Computed values

cobalt nickel indium nitride (Co2NiInN) (space group P4/mmm); DFT-r2SCAN; worst-axis resistivity scaling figure of merit ρ_0 × λ: 26.5 ×10⁻¹⁶ Ω m²; transport spin polarization P_t: 38 %
cesium nickel ruthenium bromide (CsNiRuBr6) (space group P312); r2SCAN+U+rVV10 shifted to the HSE06 gap; refractive index in the long-wavelength limit: 1.95; electronic part of the relative permittivity (ε_el): 3.82; 589 nm refractive index: 2.11; optical birefringence (λ → ∞): 0.108; birefringence at 589 nm: 0.240; lowest photon energy with direct absorption coefficient α_dir ≥ 1 μm⁻¹: 2.07 eV
mercury cadmium sulfide (HgCdS2) (space group P-4m2); r2SCAN+rVV10; valence-band separation E_v1 − E_v2: 0.00 eV
LiVO(PO4)·2H2O (space group Cmce); r2SCAN+U; mean Li Bader volume: 3.0 Å³; mean V Bader volume: 7.6 Å³; mean H Bader volume: 2.0 Å³; mean P Bader volume: 2.7 Å³; mean O Bader volume: 15.2 Å³
Hg3RuO2F6 (space group P-3m1); r2SCAN+rVV10 shifted to the HSE06 gap; refractive index in the long-wavelength limit: 1.80; electronic part of the relative permittivity (ε_el): 3.26; 589 nm refractive index: 1.85; optical birefringence (λ → ∞): 0.145; birefringence at 589 nm: 0.163; lowest photon energy with direct absorption coefficient α_dir ≥ 1 μm⁻¹: 2.48 eV
magnesium iron palladium oxide (MgFe2PdO6) (space group R3); r2SCAN+U; elastic stiffness constant C11: 326 GPa; elastic stiffness constant C12: 152 GPa; elastic stiffness constant C13: 141 GPa; elastic stiffness constant C33: 288 GPa; elastic stiffness constant C44: 98.6 GPa; elastic stiffness constant C14: 2.3 GPa
RhPdPt2 intermetallic (space group R-3m); DFT-r2SCAN; m(Rh): 1.12 Bohr magnetons; m(Pd): 0.36 Bohr magnetons; m(Pt): 0.43 Bohr magnetons
Y2ScAl2 intermetallic (space group P4/mbm); DFT-r2SCAN; EFG V_zz (Al): -0.76 ×10²¹ V/m²; quadrupole asymmetry parameter for aluminum: 0.49; modulus of the aluminum nuclear quadrupole coupling e²Qq/h: 2.70 MHz; maximum aluminum nuclear quadrupole resonance (NQR) frequency: 0.778 MHz
Mn4GaAl5 intermetallic (space group C2/m); DFT-r2SCAN; number of electrons in occupied 3d states per Mn atom: 5.8; barycentre of the filled part of the Mn 3d band referenced to the Fermi energy: -2.51 eV; number of electrons in occupied 4s states per Ga atom: 1.2; barycentre of the filled part of the Ga 4s band referenced to the Fermi energy: -7.13 eV; number of electrons in occupied 4p states per Ga atom: 2.4; barycentre of the filled part of the Ga 4p band referenced to the Fermi energy: -3.73 eV
cerium silver vanadium oxide (CeAgVO5) (space group C2/c); DFT-r2SCAN; n-type DOS effective mass: 46 m0; effective density of states in the conduction band at 300 K: 7.7e+21 per cm³; energy of the next conduction band above the lowest one: 0.00 eV; m_h: 5.6 m0; hole DOS effective mass: 9.3 m0; effective DOS N_v (T = 300 K): 7.1e+20 per cm³
sodium calcium plutonium oxide (Na2Ca3PuO6) (space group C2/m); DFT-r2SCAN; net magnetic moment μ: 0.00 μ_B/atom
KClO4 (space group Pnma); DFT-r2SCAN; valence-band separation E_v1 − E_v2: 0.00 eV